Within TASK, SnHfSr₂S₆ (P4mm) is found to have a density of states within about 0.2 eV of the Fermi energy of 0.084 states/eV per atom.